r2SCAN meta-GGA run on SnSi3 (space group P2/m), (100) surface, 22.8 Å film, hydrogen-capped finished: ionization potential = 4.41 eV
HSE06 hybrid DFT run on Bi2Te2Se (space group R-3m, No. 166), 2D form, 3 ML finished: ionization potential = 5.22 eV